Simulation summary

MACE-MPA-0 (machine-learned potential) gives Cu3Al2InO6 in C2/m an enthalpy of formation of -1.9 eV atom⁻¹.
LDA predicts that Si2GeN4 in P21/m (remark: doubtful: it includes the strain energy of another functional's geometry) has an enthalpy of formation of -1.2 eV atom⁻¹.
MACE-MPA-0 (machine-learned potential) gives Be3Y2As4 in P-6m2 an enthalpy of formation of -0.5 eV atom⁻¹.
MACE-MPA-0+D3(BJ) (machine-learned potential) gives GaAl4P5 in I-4m2 an enthalpy of formation of -0.5 eV atom⁻¹.